1. h-BN in P63/mmc, C on B's site next to a vacancy of B, at the measured lattice, charge -1, spin 1/2, about Cs symmetry, nucleus: C with 3 N at 1.27 to 1.42 Å, part of the defect, 3.0 Å from the atom with the most spin: HSE06 principal ¹³C hyperfine value (smallest in size) 0.41 MHz, principal ¹³C hyperfine value (middle in size) -0.99 MHz, principal ¹³C hyperfine value (largest in size) -1.41 MHz, core-polarization part of the isotropic ¹³C hyperfine coupling 0.04 MHz
2. diamond (C), substitutional sulfur dopant paired with a substitutional silicon dopant (SC–SiC), charge -1, spin 1/2, about Cs symmetry, nucleus: C with 4 C at 1.53 to 1.55 Å, 2.36 Å from the atom with the most spin, mean of 2 alike: HSE06 principal ¹³C hyperfine value (smallest in size) 24.7 MHz, principal ¹³C hyperfine value (middle in size) 24.9 MHz, principal ¹³C hyperfine value (largest in size) 28.4 MHz, core-polarization part of the isotropic ¹³C hyperfine coupling -0.29 MHz
3. 4H-SiC, arsenic at the silicon position paired with fluorine at the carbon position (AsSi–FC), 4H polytype, charge +1, spin 1/2, on the hexagonal site of Si and the quasi-cubic site of C, about C1 symmetry, nucleus: C with 3 Si at 1.87 to 1.89 Å and 1 As at 2.00 Å, 4.96 Å from the atom with the most spin: HSE06 principal ¹³C hyperfine value (smallest in size) 35.8 MHz, principal ¹³C hyperfine value (middle in size) 35.9 MHz, principal ¹³C hyperfine value (largest in size) 49.2 MHz, core-polarization part of the isotropic ¹³C hyperfine coupling -4.38 MHz
4. hexagonal La2O3, carbon at the oxygen position (CO), charge 0, spin 1, on the O site with 6 La at a mean 2.73 Å, about C2h symmetry, nucleus: C with 6 La at 2.79 to 2.80 Å and 6 O at 3.13 to 3.20 Å, part of the defect and with the most spin: HSE06 principal ¹³C hyperfine value (smallest in size) 40.0 MHz, principal ¹³C hyperfine value (middle in size) 43.0 MHz, principal ¹³C hyperfine value (largest in size) -50.9 MHz, core-polarization part of the isotropic ¹³C hyperfine coupling -73.7 MHz